Calculated properties

* yttrium palladium silicide Y4Pd3Si (Pmm2): r2SCAN average volume of yttrium atoms by Bader partitioning 16.4 Å3, average volume of palladium atoms by Bader partitioning 28.8 Å3, average volume of silicon atoms by Bader partitioning 28.1 Å3